KPb2MnBr8 (P2/m) | r²SCAN+U+rVV10 | NN Mn–Br separation: 2.59 Å | NN Pb–Br separation: 2.95 Å | NN K–Br separation: 3.12 Å
Ba(O2)2 (barium superoxide) (C2) | r²SCAN | modulus of rigidity: 17.3 GPa | Young's modulus E: 45.4 GPa | Poisson coefficient: 0.31 | calculated density: 4.34 g cm⁻³ | bulk modulus: 36.0 GPa | universal elastic anisotropy index: 1.9
CaIr4B4 (P42/nmc) | r²SCAN | Ca 3d partial density of states at the Fermi level per eV per Ca atom: 0.25 | Ir 5d partial density of states at the Fermi level per eV per Ir atom: 0.49 | B 2p partial density of states at the Fermi level per eV per B atom: 0.18
TlAsI4 (C2/c) | r²SCAN+rVV10 | per-atom electron population of the occupied I(5p) states: 5.2 | band center ε_5p − E_VBM of occupied I states: -1.60 eV